Calculated properties

Formula  System  Functional  Remark  Activation barrier [eV]  Reverse barrier (from the adsorbed products) [eV]
α-cristobalite SiO2(101) surface with a single-silanol density of 4.9 nm⁻²  reaction O-Hf(C5H5)(NMe2)2* → O-Hf(C5H5)(NMeCH2)* + HNMe2 (hydrogen transfer between ligands; following O-H* + HfCp(NMe2)3 → O-Hf(C5H5)(NMe2)2* + HNMe2; the grafted Hf is bonded to one O of the surface), lateral cell area of 1.63 nm²  ωB97M-V//r²SCAN+rVV10  not checked against measurements  1.68  0.96